DFT results

DFT-LDA predicts that Ba₂SiGeSe₆ (No. 5) has an effective mass of electrons of 0.33 m0.
PET-MAD-S 1.6 (machine-learned potential) gives RhPdAs (No. 129) a Voigt–Reuss–Hill shear modulus of 32.23 GPa, a VRH-averaged elastic modulus E of 90.49 GPa, an elastic stiffness c11 of 203.0 GPa, an elastic stiffness c12 of 146.7 GPa, an elastic stiffness c13 of 107.4 GPa and an elastic stiffness c33 of 288.9 GPa.